At the r2SCAN level, Pm3Er (P63/mmc) shows a r²SCAN fraction of the positive part of CTE(300 K) compensated by modes with γ_i < 0 of 26 %, a mean linear thermal expansion coefficient at room temperature within the full quasi-harmonic approximation (r2SCAN) of 4.0 ×10⁻⁶ K⁻¹ and a product of the modulus of elasticity E and the squared mean coefficient of linear thermal expansion at room temperature from r²SCAN of 0.82 J/(m³ K²).
According to r2SCAN, Cu2InBSe4 (I-4) has a r²SCAN fraction of the positive part of CTE(300 K) compensated by modes with γ_i < 0 of 3 %, a mean linear thermal expansion coefficient at room temperature within the full quasi-harmonic approximation (r2SCAN) of 11.2 ×10⁻⁶ K⁻¹, a highest linear thermal expansivity over all directions at room temperature from r2SCAN of 14.3 ×10⁻⁶ K⁻¹, a minimum eigenvalue of the thermal expansion tensor at room temperature calculated with r2SCAN of 3.0 ×10⁻⁶ K⁻¹ and a r2SCAN linear CTE along the least expanding axis at room temperature of 3.0 ×10⁻⁶ K⁻¹.
At the r2SCAN level, Sc2TiN3 (I4/mmm) shows a r²SCAN fraction of the positive part of CTE(300 K) compensated by modes with γ_i < 0 of 0.00 %, a mean linear thermal expansion coefficient at room temperature within the full quasi-harmonic approximation (r2SCAN) of 8.4 ×10⁻⁶ K⁻¹ and a r2SCAN thermal pressure coefficient between 300 and 1000 K of 6.55 MPa/K.
At the r2SCAN level, Mo2GaC MAX phase shows a r²SCAN fraction of the positive part of CTE(300 K) compensated by modes with γ_i < 0 of 0.00 % and a mean linear thermal expansion coefficient at room temperature within the full quasi-harmonic approximation (r2SCAN) of 7.9 ×10⁻⁶ K⁻¹.
At the r2SCAN level, L12 MnNi3 (Pm-3m) shows a r²SCAN fraction of the positive part of CTE(300 K) compensated by modes with γ_i < 0 of 0.00 % and a mean linear thermal expansion coefficient at room temperature within the full quasi-harmonic approximation (r2SCAN) of 12.0 ×10⁻⁶ K⁻¹.
According to r2SCAN, V2OF5 (P1) has a r²SCAN fraction of the positive part of CTE(300 K) compensated by modes with γ_i < 0 of 7 % and a thermoelastic relaxation strength at room temperature (r2SCAN) of 6.23 parts per thousand.
According to r2SCAN, Mo3Mn3C (Fd-3m) has a r²SCAN fraction of the positive part of CTE(300 K) compensated by modes with γ_i < 0 of 0.00 %, a mean linear thermal expansion coefficient at room temperature within the full quasi-harmonic approximation (r2SCAN) of 8.5 ×10⁻⁶ K⁻¹ and a product of the modulus of elasticity E and the squared mean coefficient of linear thermal expansion at room temperature from r²SCAN of 20.6 J/(m³ K²).
According to r2SCAN, Ag2SiSe3 (P21/c) has a r²SCAN fraction of the positive part of CTE(300 K) compensated by modes with γ_i < 0 of 2 %, a mean linear thermal expansion coefficient at room temperature within the full quasi-harmonic approximation (r2SCAN) of 18.1 ×10⁻⁶ K⁻¹, a highest linear thermal expansivity over all directions at room temperature from r2SCAN of 23.5 ×10⁻⁶ K⁻¹, a minimum eigenvalue of the thermal expansion tensor at room temperature calculated with r2SCAN of 8.9 ×10⁻⁶ K⁻¹ and a r2SCAN linear CTE along the least expanding axis at room temperature of 8.9 ×10⁻⁶ K⁻¹.
At the r2SCAN level, lithium triniobate (P21/c) shows a r²SCAN fraction of the positive part of CTE(300 K) compensated by modes with γ_i < 0 of 0.00 %, a mean linear thermal expansion coefficient at room temperature within the full quasi-harmonic approximation (r2SCAN) of 10.6 ×10⁻⁶ K⁻¹ and a thermoelastic relaxation strength at room temperature (r2SCAN) of 10.29 parts per thousand.
At the r2SCAN level, Cr4GeSe8 (F-43m) shows a r²SCAN fraction of the positive part of CTE(300 K) compensated by modes with γ_i < 0 of 0.00 % and a mean linear thermal expansion coefficient at room temperature within the full quasi-harmonic approximation (r2SCAN) of 11.5 ×10⁻⁶ K⁻¹.
At the r2SCAN level, YFe4Al (F-43m) shows a r²SCAN fraction of the positive part of CTE(300 K) compensated by modes with γ_i < 0 of 0.00 % and a mean linear thermal expansion coefficient at room temperature within the full quasi-harmonic approximation (r2SCAN) of 12.0 ×10⁻⁶ K⁻¹.
According to r2SCAN, LaNi2P2 (P4/nmm) has a r²SCAN fraction of the positive part of CTE(300 K) compensated by modes with γ_i < 0 of 0.00 % and a mean linear thermal expansion coefficient at room temperature within the full quasi-harmonic approximation (r2SCAN) of 15.1 ×10⁻⁶ K⁻¹.